crystal  symmetry  system  functional  remark  result
MgPbO3  R3c, rhombohedral  Ag on the Mg site, dopant: Ag, 12.5%  PBEsol  -  net spin magnetisation per cell 1.074 μ_B; highest spin magnetic moment among all atomic sites 0.449 μ_B
NbWS2Se2  P-6m2, hexagonal  -  r2SCAN  -  D(E) averaged from about 0.4 eV below to about 0.4 eV above EF 0.369 states/eV per atom
GaAl3P3As  Pmm2, orthorhombic  Sn on the Ga site, 1 in every 4 substituted  PBEsol+D3(BJ)  doubtful: it includes the strain energy of another functional's geometry  substitution energy 1.49 eV
YPtBi  F-43m  (110) surface, 4.8 Å film  PBEsol  -  valence band maximum below the vacuum level 3.53 eV